Computed values

the Ba2SrReO6(010) surface (C2/m) (slab thickness = 11.9 Å) was studied in r2SCAN, where its average nearest-neighbor distance ⟨dNN⟩ equals 2.113 angstrom, its slab thickness d between the centres of the outermost atoms equals 11.18 angstrom and its shortest nearest-neighbor distance equals 1.793 angstrom.